Compound	System	Method	Remark	Result
a-SiOₓ with x = 1.75 and one extra Zn atom	in the 0 charge state, mean over the most stable site of each cell	DFT-r2SCAN	the glass is a bond-switching model	spin moment of the whole cell (N↑ − N↓) 0 μ_B
an O vacancy near the interface of orthorhombic Hf0.5Zr0.5O2(100) on amorphous SiO2	0.3 Å into the orthorhombic Hf0.5Zr0.5O2 from interface 1, at a site bonded to 1 Hf + 1 Si + 1 Zr	DFT-HSE06	one site in one model	net spin magnetic moment in charge state +2 0.00 μ_B; shortest distance between neighboring atoms across the vacancy, Si-Zr, charge state +2 3.71 Å
N-vacancy defect near the interface between Al$_2$O$_3$ and GaN(0001)	1.5 Å into the GaN from interface 1 (Ga-face (0001) GaN against Al$_2$O$_3$), site bonded to 4 Ga	DFT-HSE06	one site in one model; the defect moves or rebonds away from this site	net spin magnetic moment in charge state +1 0.00 μ_B; shortest Ga-Ga distance across the vacancy in charge state +1 3.22 Å
SiO$_2$ on (001)-oriented Si	Si dangling bond (backed by three Si, a model of the Pb1 centre) with P in place of the Si near the interface, located in Si, interface 2 at a distance of 0.7 Å	DFT-HSE06	one site in one model	net spin magnetic moment in charge state 0 0.00 μ_B; d$_{min}$ of the P atom (bond to Si, q = 0) 2.288 Å; IAO charge of the P atom, charge state 0 -0.34 e
Si dangling-bond center (•Si≡N3) with its Si replaced by Sb near the interface between SiO$_2$ and the underlying Si$_3$N$_4$	6.8 Å deep in a-Si$_3$N$_4$, measured from interface 1	DFT-HSE06	one site in one model; the defect moves or rebonds away from this site	net spin magnetic moment in charge state -2 0.00 μ_B; d$_{min}$ of the Sb atom (bond to N, q = -2) 2.11 Å; IAO charge of the Sb atom, charge state -2 0.74 e
Ge on Sn's site in free-standing monolayer 1T-SnSe2	-	DFT-HSE06	such sites, shapes and spins missed their lab check	total magnetic moment (spin only) in charge state +2 0.0 μ_B; distance from Ge to the nearest Se atom, charge state q = +2 2.35 Å; q$_{Bader}$(Ge), charge state +2 1.07 e; total magnetic moment (spin only) in charge state +1 1 μ_B; distance from Ge to the nearest Se atom, charge state q = +1 2.36 Å; q$_{Bader}$(Ge), charge state +1 1.07 e
nitrogen dangling bond with two Ga and one Al back-bond neighbors near the interface between Al$_2$O$_3$ and Al$_{0.25}$Ga$_{0.75}$N(0001)	1.3 Å inside Al$_{0.25}$Ga$_{0.75}$N from interface 2, Al$_2$O$_3$/Al$_{0.25}$Ga$_{0.75}$N on the (000$\bar{1}$) N face	DFT-HSE06	one site in one model	net spin magnetic moment in charge state 0 1 μ_B; d$_{min}$ of the N atom (bond to Al, q = 0) 1.893 Å; IAO charge of the N atom, charge state 0 -0.63 e; largest Hirshfeld-projected spin on any one atom, an N atom, charge state 0 0.75 μ_B
interstitial H near the SiO$_2$/Si$_{0.75}$Ge$_{0.25}$(001) interface, with the Si$_{0.75}$Ge$_{0.25}$ strained to Si	site in a-SiO$_2$ at 1.9 Å from interface no. 2, bound to 1 O in the +1 state and to 1 Si in the -1 state	DFT-HSE06	one site in one model; the H stays a proton, with its electrons on the stack's own atoms	net spin magnetic moment in charge state 0 1 μ_B; d$_{min}$ of the H atom (bond to O, q = 0) 0.961 Å; IAO charge of the H atom, charge state 0 0.41 e; largest Hirshfeld-projected spin on any one atom, an Si atom, charge state 0 0.47 μ_B
complex of Nb_W and a nearby H adatom in unsupported monolayer 2H-WSe$_2$	-	DFT-HSE06	the same atoms are lower as another defect; such sites, shapes and spins missed their lab check	total magnetic moment (spin only) in charge state 0 0.0 μ_B; distance from Nb to the nearest H atom, charge state q = 0 1.88 Å; q$_{Bader}$(Nb), charge state 0 1.44 e; distance from H to the nearest Se atom, charge state q = 0 1.67 Å; q$_{Bader}$(H), charge state 0 -0.07 e; total magnetic moment (spin only) in charge state -1 1 μ_B
threefold-coordinated C atom with one dangling bond and three Si neighbours, near the interface between SiO$_2$ and the polar (0001) and (000-1) faces of 4H-SiC (model no. 3)	at a depth of 0.9 Å in 4H-SiC, measured from interface 2 between its C face (000$\bar{1}$) and SiO$_2$	DFT-HSE06	one site in one model	net spin magnetic moment in charge state +1 0.00 μ_B; d$_{min}$ of the C atom (bond to Si, q = +1) 1.871 Å; IAO charge of the C atom, charge state +1 -0.57 e
Ga-for-Sn substitution in suspended single-layer SnS with puckered (phosphorene-like) structure	-	DFT-HSE06	such sites, shapes and spins missed their lab check	total magnetic moment (spin only) in charge state +1 0.0 μ_B; distance from Ga to the nearest S atom, charge state q = +1 2.29 Å; q$_{Bader}$(Ga), charge state +1 1.35 e; total magnetic moment (spin only) in charge state 0 1 μ_B; distance from Ga to the nearest S atom, charge state q = 0 2.34 Å; q$_{Bader}$(Ga), charge state 0 0.93 e
interstitial atom of Ni sitting inside the free-standing GaSe monolayer	-	DFT-HSE06	such sites, shapes and spins missed their lab check	total magnetic moment (spin only) in charge state -1 1 μ_B; distance from Ni to the nearest Ga atom, charge state q = -1 2.34 Å; q$_{Bader}$(Ni), charge state -1 -0.45 e; total magnetic moment (spin only) in charge state -2 0.0 μ_B; distance from Ni to the nearest Ga atom, charge state q = -2 2.39 Å; q$_{Bader}$(Ni), charge state -2 -0.38 e